DFT results

Pd$_{2}$PtAl$_{3}$ [P4/mmm, tetragonal] by r²SCAN → mass density 9.476 g/cm^3, ⟨d$_{NN}$⟩ 2.645 Å, unit-cell parameter a 3.067 Å, c-axis lattice parameter 9.108 Å, average of the 8 shortest interatomic distances from the Pt site 2.648 Å
BaSrIrNiO6 [F-43m] by HSE → V/N 12.6 Å^3/atom
BaPdGe$_{3}$ [I4mm, tetragonal] by GGA-PBEsol → V/N 21.1 Å^3/atom
Co$_{2}$NiSi$_{3}$P$_{6}$ [C2, monoclinic], under biaxial strain of -2.4% in the (010) plane by r²SCAN → V/N 16.3 Å^3/atom